Computed values

We ran PET-MAD-S 1.6 (machine-learned potential) on Pd4Cu3Sn (space group I4/mmm) (remark: without LO-TO splitting) and found that its highest zone-center phonon frequency is 194 cm⁻¹. When SrLaAgSe3 (space group C2/m) is calculated with PET-OMAD-S (machine-learned potential) (remark: without LO-TO splitting), the highest zone-center phonon frequency is 168 cm⁻¹. When MgRuNi<sub>2</sub>C (space group P4/mmm, tetragonal) is calculated with MACE-MPA-0 (machine-learned potential) (remark: without LO-TO splitting), the highest zone-center phonon frequency is 454 cm⁻¹. We ran EAM (force field) on FePt<sub>3</sub>Ni<sub>2</sub> (space group Cmmm, orthorhombic) (remark: without LO-TO splitting) and found that its highest zone-center phonon frequency is 242 cm⁻¹. We ran PET-OMAD-S (machine-learned potential) on ZnCd<sub>3</sub>Ta<sub>2</sub>Pd<sub>18</sub> (space group I4mm, tetragonal) (remark: without LO-TO splitting) and found that its highest zone-center phonon frequency is 228 cm⁻¹. We ran MACE-MPA-0 (machine-learned potential) on AgAuNiSn (space group P3m1, trigonal) (remark: without LO-TO splitting) and found that its highest zone-center phonon frequency is 203 cm⁻¹. We ran PET-OMat-S (machine-learned potential) on NiIn4 (space group I4/mmm) (remark: without LO-TO splitting) and found that its highest zone-center phonon frequency is 145 cm⁻¹. When Zr<sub>4</sub>P (space group Pm-3m, cubic) is calculated with DFT (PBEsol) (remark: without LO-TO splitting), the highest zone-center phonon frequency is 511 cm⁻¹. When Ti2W2C3 (space group R-3m) is calculated with DFT (PBEsol) (remark: without LO-TO splitting), the highest zone-center phonon frequency is 711 cm⁻¹. We ran DFT (PBEsol) on CaAu<sub>3</sub>Ni<sub>2</sub> (space group P6/mmm, hexagonal) (remark: without LO-TO splitting) and found that its highest zone-center phonon frequency is 266 cm⁻¹. When Cu3NbTe4 (space group I-42m) is calculated with PET-OMAD-S (machine-learned potential) (remark: without LO-TO splitting), the highest zone-center phonon frequency is 242 cm⁻¹. When CaLaIrNi (space group Amm2, orthorhombic) is calculated with PET-OMat-S (machine-learned potential) (remark: without LO-TO splitting), the highest zone-center phonon frequency is 192 cm⁻¹.